Simulation summary

DFT (r2SCAN) gives Mo3N [P6322] a density of states within about 0.2 eV of the Fermi level of 0.643 states/eV per atom.